crystal  symmetry  system  method  remark  surface energy [J/m²]
ZnSnBi₂  R3m, #160  (112̄0)-oriented surface, 4.7 Å slab  PBE  -  0.29
Ti₂Ni₂GeSi  Pmn2₁, #31  (100)-oriented surface, 7.4 Å slab  PBE  -  2.33
InScO₃  R3c, #161  (112̄0)-oriented surface, 8.2 Å slab  PBE  -  1.24
monoclinic WP₂  -  (110)-oriented surface, 8.7 Å slab  PBE  doubtful: it includes the strain energy of another functional's geometry  1.33
Sc₃Al₂N₅  I4/mmm, #139  (110)-oriented surface, 8.7 Å slab  SevenNet-0 (machine-learned potential)  -  0.85
PtTe  P6₃/mmc, #194  (101̄0)-oriented surface, 7.3 Å slab  PBEsol  -  0.46
AuCu3Sn4  P-3m1  (10-10) surface, 11.0 Å film  PBE  -  0.68
TiRuO₄  Cmmm, #65  (100)-oriented surface, 6.5 Å slab  PBEsol  -  0.97
PdNiGe₂  Pmn2₁, #31  (100)-oriented surface, 7.0 Å slab  PBEsol  -  1.49
KFe2As2  I4/mmm  (101) surface, 7.1 Å film  PET-OMat-S (machine-learned potential)  -  0.80
PtNiSi₂  Pmn2₁, #31  (100)-oriented surface, 7.0 Å slab  MACE-MPA-0 (machine-learned potential)  -  1.59
CdAl₂HfO₆  P3̄m1, #164  (112̄0)-oriented surface, 5.1 Å slab  PBE  -  0.82
PdAuSn₈  C222, #21  (010)-oriented surface, 5.8 Å slab  PBEsol  -  0.39
NbWSi₄  C2/m, #12  (100)-oriented surface, 8.0 Å slab  MACE-MPA-0 (machine-learned potential)  -  1.96
HfO₂  C2/m, #12  (100)-oriented surface, 6.3 Å slab  MACE-MPA-0 (machine-learned potential)  -  1.58
delta-Ni₃Sb  -  (100)-oriented surface, 4.3 Å slab  vdW-DF2  doubtful: it includes the strain energy of another functional's geometry  0.78
Co₂Al₅  C2/m, #12  (110)-oriented surface, 10.4 Å slab  LDA  -  2.00
HfZrN2  P-6m2  (11-20) surface, 9.4 Å film  RPBE  doubtful: it includes the strain energy of another functional's geometry  2.28
NiSi₂  P3̄m1, #164  (0001)-oriented surface, 15.9 Å slab  PBE  doubtful: it includes the strain energy of another functional's geometry  1.41
Hg2Zn3S5  R3m  (11-20) surface, 7.8 Å film  PET-OMat-S (machine-learned potential)  -  0.20
RuCuBC  Amm2, #38  (010)-oriented surface, 5.3 Å slab  r²SCAN  doubtful: it includes the strain energy of another functional's geometry  1.81
TaWN₂  Imm2, #44  (100)-oriented surface, 4.3 Å slab  PBEsol  -  2.94
LiFeAs  P4/nmm  (100) surface, 5.6 Å film  LDA  doubtful: it includes the strain energy of another functional's geometry  1.69
Ta₂O₅  Cmmm, #65  (010)-oriented surface, 19.4 Å slab  LDA  -  0.90
Ti₂SiGe  C2/m, #12  (100)-oriented surface, 8.7 Å slab  r2SCAN+rVV10  doubtful: it includes the strain energy of another functional's geometry  1.30
GaAlNAs  P3m1, #156  (112̄0)-oriented surface, 5.3 Å slab  LDA  doubtful: it includes the strain energy of another functional's geometry  0.57
TiNbInC  P-6m2  (11-20) surface, 6.3 Å film  PBE  -  2.14
LiFeP  P4/nmm, #129  (100)-oriented surface, 3.7 Å slab  r2SCAN+rVV10  doubtful: it includes the strain energy of another functional's geometry  1.85
BiCu  P63/mmc  (11-20) surface, 6.6 Å film  MACE-MPA-0 (machine-learned potential)  -  0.53
Ba2CuO3  Immm  (010) surface, 6.2 Å film  PBEsol  -  0.88
CaAgAs  P6₃/mmc, #194  (112̄0)-oriented surface, 11.1 Å slab  PET-MAD-S 1.6 (machine-learned potential)  -  0.92
ThRhGa  P6̄2m, #189  (101̄0)-oriented surface, 18.4 Å slab  PBEsol  -  1.64